At the r2SCAN+rVV10 level, a Fe(Ru) center in MgRuIn2 (space group Cmcm, no. 63) (site fraction 1/6) shows a mean density of states in a window of roughly ±0.4 eV centred on EF of 0.449 states/eV per atom, a spin polarization near the Fermi level of 3.53 %, a net μ_spin per cell of 3.001 μB and a largest on-site spin moment of 3.002 μB.
At the r2SCAN+SOC level, Ti3HfCN3 (space group Pm-3m, no. 221) shows a mean density of states in a window of roughly ±0.4 eV centred on EF of 0.372 states/eV per atom.
According to DFT (LDA), Ta2Si (space group I4/mcm) has a mean density of states in a window of roughly ±0.4 eV centred on EF of 0.602 states/eV per atom.
According to r2SCAN+D3(BJ), a v(C)^0 center in Sc4GeCBi (space group P21/m, no. 11) (28-atom simulation cell) has a mean density of states in a window of roughly ±0.4 eV centred on EF of 0.697 states/eV per atom.
According to DFT-r2SCAN, Zr4NiGe (space group I422, no. 97) has a mean density of states in a window of roughly ±0.4 eV centred on EF of 1.049 states/eV per atom.
At the DFT (LDA) level, a Cl(Se) center (next to 2 Pt and 1 Ta) in a sheet of TaPtS2Se2 (12.5% Cl substitution) shows a mean density of states in a window of roughly ±0.4 eV centred on EF of 0.257 states/eV per atom.
According to DFT (LDA), Ga substituting for Ge in a sheet of AlGeTe3 (1 in 4) has a mean density of states in a window of roughly ±0.4 eV centred on EF of 0.402 states/eV per atom.
According to DFT-PBEsol, a K(La) center (12-fold site) in La2Sn5 (space group P2/m, no. 10) (site fraction 1/8) has a mean density of states in a window of roughly ±0.4 eV centred on EF of 0.513 states/eV per atom.
According to DFT-PBEsol, a Cu(Au) center in Au12Ge (space group Im-3, no. 204) (site fraction 1/24) has a mean density of states in a window of roughly ±0.4 eV centred on EF of 0.355 states/eV per atom.
According to HSE06+D3(BJ), an As(Se) center (site 2 of 3) in Hf4S3Se3Te2 (space group Cm, no. 8) (site fraction 1/6) has a mean density of states in a window of roughly ±0.4 eV centred on EF of 0.107 states/eV per atom.
At the r2SCAN+D3(BJ)-ATM level, a v(C)^0 center in a sheet of Ti2CF2 (45-atom simulation cell) shows a mean density of states in a window of roughly ±0.4 eV centred on EF of 0.398 states/eV per atom.
According to DFT-HSE06, a Zn(Cu) center in RuCu3Al8 (space group Pm-3m, no. 221) (site fraction 1/6) has a mean density of states in a window of roughly ±0.4 eV centred on EF of 0.338 states/eV per atom.
At the DFT-PBEsol level, a Ga(i)^0 center in YPdGa2Al4 (space group P4/mmm, no. 123) (32-atom simulation cell) shows a mean density of states in a window of roughly ±0.4 eV centred on EF of 0.269 states/eV per atom.
According to DFT-HSE06, an In(Al)^0 center (site 2 of 3) in InAl5 (space group P4/mmm, no. 123) (54-atom simulation cell) (remark: doubtful) has a mean density of states in a window of roughly ±0.4 eV centred on EF of 0.337 states/eV per atom.
At the HISS level, a neutral Sn vacancy (site 1 of 2) in AgSn2Sb3 (space group Cc) (36-atom cell) (remark: doubtful: a label or description may not fit the structure that was computed) shows a mean density of states in a window of roughly ±0.4 eV centred on EF of 0.096 states/eV per atom.
At the SOGGA level, La4Pd2Ag5 (space group P-1, no. 2) shows a mean density of states in a window of roughly ±0.4 eV centred on EF of 0.700 states/eV per atom.
According to WC, GeSi8C3 (space group Pmm2, no. 25) has a mean density of states in a window of roughly ±0.4 eV centred on EF of 0.118 states/eV per atom.
According to HSE12, a Hf(Ti) center (7-fold site) in Ti5Te4 (space group I4/m, no. 87) (site fraction 1/15) has a mean density of states in a window of roughly ±0.4 eV centred on EF of 0.519 states/eV per atom.
According to rev-vdW-DF2, rock-salt ScSe (space group Fm-3m) has a mean density of states in a window of roughly ±0.4 eV centred on EF of 0.653 states/eV per atom.
At the DFT (LDA) level, a Ge(Ti) center in TiCu2Al (space group Fm-3m, no. 225) (site fraction 1/8) shows a mean density of states in a window of roughly ±0.4 eV centred on EF of 0.389 states/eV per atom.
According to DFT-r2SCAN, ScTi7In2C4P2 (space group Aem2, no. 39) (two solute atoms far from each other) has a mean density of states in a window of roughly ±0.4 eV centred on EF of 0.476 states/eV per atom.
According to HSE12s, an Au(Pd) center (next to 3 Pb and 6 Yb) in YbPdPb (space group P-62m, no. 189) (16.7% Au substitution) (remark: doubtful) has a mean density of states in a window of roughly ±0.4 eV centred on EF of 0.388 states/eV per atom.
According to DFT-r2SCAN, Ti2Cu3Al (space group P63/mmc, no. 194) has a mean density of states in a window of roughly ±0.4 eV centred on EF of 0.638 states/eV per atom, a spin polarization near the Fermi level of 13.87 % and a largest on-site spin moment of 1.190 μB.
At the DFT-HSE06 level, a Zn(Al) center (next to 6 Al, 3 Ta and 3 Ti) in Ti3Ta2Al2C3 (space group R3m, no. 160) (site fraction 1/8) shows a mean density of states in a window of roughly ±0.4 eV centred on EF of 0.258 states/eV per atom.